According to DD-PBE0 on HSE06 geometries, an interstitial iron atom neighboring a tin substitutional (Fe_{i}–Sn_{Si}) in Si (charge +1, spin 3/2, about C2v symmetry, nucleus: Sn with 4 Si at 2.53 to 2.61 Å and 1 Fe at 2.76 Å, part of the defect, 2.76 Å from the atom with the most spin) (remark: the isotropic part lacks core polarization) has a ¹¹⁹Sn isotropic hyperfine parameter of -22.8 MHz and an anisotropic ¹¹⁹Sn hyperfine coupling constant b (A∥ = a + 2b) of -30.6 MHz. At the r2SCAN on HSE06 geometries level, magnesium substituting for tin (Mg_{Sn}) in rutile SnO2 (charge -1, spin 1/2, about Cs symmetry, nucleus: Sn with 6 O at 2.02 to 2.09 Å, 4.78 Å from the atom with the most spin, mean of 2 alike) (remark: the isotropic part lacks core polarization) shows a ¹¹⁹Sn isotropic hyperfine parameter of 37.8 MHz and an anisotropic ¹¹⁹Sn hyperfine coupling constant b (A∥ = a + 2b) of -0.73 MHz. According to PBEsol on HSE06 geometries, tin substituting for silicon (Sn_{Si}) in Si2N2O in Cmc2_1 (charge -1, spin 1/2, about C1 symmetry, nucleus: Sn with 1 O at 2.02 Å and 3 N at 2.05 to 2.11 Å, part of the defect and with the most spin) (remark: this charge is never the stable one; the isotropic part lacks core polarization) has a ¹¹⁹Sn isotropic hyperfine parameter of -12707 MHz and an anisotropic ¹¹⁹Sn hyperfine coupling constant b (A∥ = a + 2b) of -149 MHz. At the HSE06 level, a missing oxygen atom neighboring tin substituting for silicon (v_{O}–Sn_{Si}) in α-quartz SiO2 (charge -1, spin 1/2, about C1 symmetry, nucleus: Sn with 3 O at 2.02 to 2.04 Å, part of the defect and with the most spin) (remark: the isotropic part lacks core polarization) shows a ¹¹⁹Sn isotropic hyperfine parameter of -8143 MHz and an anisotropic ¹¹⁹Sn hyperfine coupling constant b (A∥ = a + 2b) of -219 MHz. At the r2SCAN on HSE06 geometries level, tin substituting for silicon (Sn_{Si}) in beta-Si3N4 (charge -1, spin 1/2, about Cs symmetry, nucleus: Sn with 4 N at 2.03 to 2.11 Å, part of the defect and with the most spin) (remark: this charge is never the stable one; the isotropic part lacks core polarization) shows a ¹¹⁹Sn isotropic hyperfine parameter of -12130 MHz and an anisotropic ¹¹⁹Sn hyperfine coupling constant b (A∥ = a + 2b) of -193 MHz. According to HSE06, Sn on Hf's site in monoclinic HfO2 in P21/c (charge +1, spin 1/2, about C1 symmetry, nucleus: Sn with 7 O at 2.03 to 2.33 Å, part of the defect, 2.16 Å from the atom with the most spin) (remark: the isotropic part lacks core polarization) has a ¹¹⁹Sn isotropic hyperfine parameter of 124 MHz and an anisotropic ¹¹⁹Sn hyperfine coupling constant b (A∥ = a + 2b) of 5.01 MHz. According to r2SCAN on HSE06 geometries, a missing zinc atom neighboring tin substituting for zinc (v_{Zn}–Sn_{Zn}) in ZnO (charge +2, spin 1, about Cs symmetry, nucleus: Sn with 5 O at 1.93 to 2.33 Å, part of the defect, 4.42 Å from the atom with the most spin) (remark: the isotropic part lacks core polarization) has a ¹¹⁹Sn isotropic hyperfine parameter of 14.2 MHz and an anisotropic ¹¹⁹Sn hyperfine coupling constant b (A∥ = a + 2b) of -0.14 MHz.